Calculated properties

With mBJ, we obtain for GeLi2S3SeSn (Cm, #8) a CBM effective mass of 0.55 m0.
Calculations on Li2Pb2Se3 (C2/m, #12) with HSE06 yield a formation energy of -0.90 eV atom⁻¹.
Calculations on CuO6Sc3 (P-1, #2) (+1.5% biaxial strain in the (010) plane) with r2SCAN+D3(BJ)-ATM (remark: doubtful) yield an orientationally averaged electronic relative permittivity εr,∞ of 6.056 and a mean long-wavelength refractive index of 2.461.
Calculations on CoFe2 (Fd-3m, #227) with PET-OMat-S (machine-learned potential) yield a min. optical phonon freq. at Γ (imag. as negative) of 107.4 cm⁻¹.
With DD-RSH-CAM, we obtain for KSScSe (P3m1, #156) a calculated band gap Eg of 3.36 eV.
With SG4, we obtain for ordered Mg0.5Hg0.5O (R-3m, #166) an average volume per atom of 13.3 Å3/atom.
Calculations on GeHfTi (Ima2, #46) with optB88-vdW yield a formation energy of -0.54 eV atom⁻¹.
Calculations on Sr2Pd2Mn2Si3Ge (C2) with PBEsol yield a mean interatomic distance between germanium and its 5 nearest neighbouring atoms of 2.523 angstrom and a mean interatomic distance between silicon and its 5 nearest neighbouring atoms of 2.464 angstrom.
With SG4, we obtain for ordered Sn0.125Ge0.25Si0.625 (P-42m, #111) (-1% uniaxial strain along [001]) an average volume per atom of 22.0 Å3/atom.
Calculations on ordered In0.5Al0.5Sb (Pmn2_1, #31) with r2SCAN (remark: without LO-TO splitting) yield a highest Γ-point phonon frequency of 306 cm⁻¹.
With SevenNet-l3i5 (machine-learned potential), we obtain for GeInNaO4 (I-4, #82) an elastic tensor component C44 of 27.12 GPa, a Poisson's ratio from the Hill-averaged bulk and shear moduli of 0.319, a longitudinal sound speed in the polycrystalline material of 4.114 km s⁻¹, a polycrystalline transverse sound velocity of 2.121 km s⁻¹ and a Debye temperature from elastic constants of 275.7 K.
Calculations on bcc sodium (-1.5% biaxial strain in the (111) plane) with HISS (remark: doubtful: differences from other cells or methods may come from unequal k-meshes, smearings or other settings) yield a mean in-plane stress σ∥ (positive = tensile) of -0.296 GPa.